r2SCAN+D3(BJ) run on In2TeSe [R3m], at 4 GPa finished: (V − V_0)/V_0 = -10.65 %